First-principles data

Within rev-vdW-DF2, SiH2I2 adsorbed on Si-terminated CoSi2(111) precovered with 5.4 Co per nm² (1.12 nm² cell) (remark: an adsorbed state may be short-lived; it may split as it lands) is found to have a net Bader charge on the adsorbate of -0.09 e, a work function change on adsorption of -0.09 eV and a highest harmonic wavenumber of the adsorbate of 2101 cm-1.